Compound	System	Method	Remark	O vacancy filling energy relative to ½Cl2 (q = 0 empty, q = +1 filled, E_F at the CBM, negative if exothermic) [eV]	O vacancy filling energy relative to ½Cl2 (q = +2 empty, q = +1 filled, E_F at the CBM, negative if exothermic) [eV]
substitutional chlorine impurity (Cl_O) in amorphous InGaZnO4	O site with d(O–Ga) = 1.83 Å and d(O–Zn) = 1.93, 1.96 Å in the defect-free cell	HSE06	a learned potential made the glass; not checked against measurements; one site in one model; includes a lasting rearrangement of the glass	-3.20	-2.58